Calculations on NiPt2Fe(1 1 0) in Pmmm, orthorhombic (8.6 Å thick film) with RPBE (remark: doubtful: it includes the strain energy of another functional's geometry) yield a surface formation energy of 1.7 J/m^2. Calculations on NbTa2C3(1 1 0) in I4/mmm, tetragonal (4.5 Å thick film) with DFT (PBE) yield a surface formation energy of 1.7 J/m^2. With DFT-LDA, we obtain for L12 Al3Sc(1 1 1) in Pm-3m, cubic (7.1 Å thick film) (remark: doubtful: it includes the strain energy of another functional's geometry) a surface formation energy of 1.5 J/m^2. With DFT (PBE), we obtain for MoW2(0 1 0) in Fmmm, orthorhombic (4.5 Å thick film) (remark: doubtful: it includes the strain energy of another functional's geometry) a surface formation energy of 3.0 J/m^2. Calculations on IrO2(0 0 1) in P4_2/mnm, tetragonal (7.9 Å thick film) with DFT (PBEsol) yield a surface formation energy of 2.8 J/m^2. With DFT (PBEsol), we obtain for PdPtTi2Si2(1 0 0) in Pmn2_1, orthorhombic (3.8 Å thick film) (remark: doubtful: it includes the strain energy of another functional's geometry) a surface formation energy of 2.4 J/m^2. Calculations on In2Zn(1 0 1) in I4/mcm, tetragonal (10.9 Å thick film) with DFT (PBE) yield a surface formation energy of 0.5 J/m^2. With PET-OMat-S (machine-learned potential), we obtain for In4NP2As(11-20) in R3m, rhombohedral (8.1 Å thick film) a surface formation energy of 0.4 J/m^2. Calculations on GaIn2Sb2As(0 1 0) in Cm, monoclinic (9.0 Å thick film) with r2SCAN+D4 (remark: doubtful: it includes the strain energy of another functional's geometry) yield a surface formation energy of 0.6 J/m^2. With DFT (PBEsol), we obtain for Fe2SeTe(11-20) in P-6m2, hexagonal (5.8 Å thick film) a surface formation energy of 0.9 J/m^2. With r2SCAN meta-GGA, we obtain for orthorhombic NiGe(1 0 0) (5.4 Å thick film) (remark: doubtful: it includes the strain energy of another functional's geometry) a surface formation energy of 1.8 J/m^2. Calculations on Cu2La(10-11) in P6/mmm, hexagonal (13.2 Å thick film) with PBE+D3(BJ) (remark: doubtful: it includes the strain energy of another functional's geometry) yield a surface formation energy of 1.4 J/m^2. With PET-MAD-S 1.6 (machine-learned potential), we obtain for WNb(1 0 0) in Cmmm, orthorhombic (4.8 Å thick film) a surface formation energy of 3.4 J/m^2. Calculations on BSbO4(1 1 0) in I4_1/amd, tetragonal (6.7 Å thick film) with r2SCAN meta-GGA yield a surface formation energy of 1.4 J/m^2. With MACE-MPA-0+D3(BJ) (machine-learned potential), we obtain for ZnMgO2(11-20) in R-3m, rhombohedral (7.5 Å thick film) a surface formation energy of 2.2 J/m^2. With DFT (PBE), we obtain for the (11-20) surface of In2PSb in R3m (8.8 Å film) (remark: doubtful: it includes the strain energy of another functional's geometry) a surface formation energy of 0.3 J/m^2.